{"formula": "CsRbAuCl", "sg": "F-43m", "xc": "PET-MAD-S 1.6+D3(BJ) (machine-learned potential)", "aggregate compressional wave velocity VP [km/s]": 2.200, "polycrystalline transverse sound velocity [km/s]": 1.295, "ΘD (elastic) [K]": 131.4}
{"formula": "MgCdHgZnO4", "sg": "Cm", "xc": "mBEEF", "remark": "doubtful: it includes the strain energy of another functional's geometry", "formation energy [eV atom⁻¹]": -1.46}